Simulation summary

compound & system & theory & d$_{min}$(Si_ads···Cl_surf), nonbonded [Å] & maximum adsorption-induced Si–H bond length change [Å] \\
\hline
SiH$_4$ on Ge(100)-(2×1) with each dimer atom capped by a single Cl & non-dissociative adsorption, θ = 0.78 nm⁻² & r2SCAN+rVV10 & 3.65 & 0.002 \\